- YScNiRu intermetallic in P4mm: r²SCAN modulus of elasticity in shear 53.4 GPa, tensile modulus 139 GPa, ν 0.30, ρ_calc 6.91 g/cm^3, bulk modulus −V(∂P/∂V) 116 GPa, universal anisotropy index A^U 0.31
- Sr₃Y₂O₆ (strontium yttrium oxide) in I4/mmm: r²SCAN E(VB) − E(VB−1) 0.15 eV
- PbMgSn₂Cl₈ (lead magnesium tin chloride) in P2/m: r²SCAN E_g (r2SCAN, no SOC) 3.16 eV
- Rb₃Pu₂Br₈ (rubidium plutonium bromide) in C2/m: r2SCAN+U DOS at the Fermi level 0.75 per eV per atom
- NiPdTe₂ (nickel palladium telluride) in P1̄: r²SCAN CIELAB lightness L* 78, CIELAB a* (+ red, − green) 1, yellowness (b*) 13, C*_ab 13
- HfS in I41md: r²SCAN ΔE_hull 26 meV/atom, cohesive energy per atom 6.32 eV atom⁻¹, ρ_calc 10.22 g/cm^3, formation energy with SOC -1.660 eV atom⁻¹
- Tl₃MnSn₂Se₆ (thallium manganese tin selenide) in C2/m: r2SCAN+rVV10 magnetization M 0.00 μ_B/atom
- LaMgCd2 in Fm-3m: r²SCAN average partial charge on lanthanum by Bader partitioning 1.24 e, average partial charge on magnesium by Bader partitioning 1.34 e, average partial charge on cadmium by Bader partitioning -1.29 e